| crystal | space group | system | theory | result |
|---|---|---|---|---|
| diamond (C) | - | boron substitutional neighboring a nitrogen substitutional, charge -1, spin 1/2, about Cs symmetry, nucleus: C with 4 C at 1.53 to 1.54 Å, 3.74 Å from the atom with the most spin, mean of 2 alike | PBEsol on HSE06 geometries | ¹³C Fermi contact term a 15.2 MHz; ¹³C anisotropic hyperfine parameter b (A∥ = a + 2b) 0.99 MHz; atomic spin population (Voronoi partitioning) 0.010 electrons |
| 3C-SiC | - | aluminum replacing silicon neighboring boron replacing carbon, 3C polytype, charge -1, spin 1/2, about C3v symmetry, nucleus: C with 4 Si at 1.87 to 1.91 Å, 2.98 Å from the atom with the most spin, mean of 3 alike | DD-PBE0 on HSE06 geometries | ¹³C Fermi contact term a 17.1 MHz; ¹³C anisotropic hyperfine parameter b (A∥ = a + 2b) 4.82 MHz; atomic spin population (Voronoi partitioning) 0.045 electrons |
| c-BN | - | carbon replacing boron neighboring a nitrogen vacancy, charge +1, spin 1/2, about C3v symmetry, nucleus: C with 3 N at 1.47 Å, part of the defect and with the most spin | hybrid DFT (HSE06) | ¹³C Fermi contact term a 399 MHz; ¹³C anisotropic hyperfine parameter b (A∥ = a + 2b) 63.1 MHz; atomic spin population (Voronoi partitioning) 0.560 electrons; spin-up minus spin-down s occupation in the atom's PAW sphere 0.063 electrons; local p-channel spin population (PAW-sphere projection) 0.335 electrons |
| monoclinic HfO₂ | P2₁/c | carbon replacing oxygen neighboring zirconium replacing hafnium, charge +1, spin 1/2, on the O site with 3 Hf at a mean 2.08 Å, about C1 symmetry, nucleus: C with 1 O at 1.45 Å, 1 Zr at 2.14 Å and 1 Hf at 2.21 Å, part of the defect and with the most spin | DD-PBE0 on HSE06 geometries | ¹³C Fermi contact term a 90.6 MHz; ¹³C anisotropic hyperfine parameter b (A∥ = a + 2b) 63.2 MHz; atomic spin population (Voronoi partitioning) 0.710 electrons |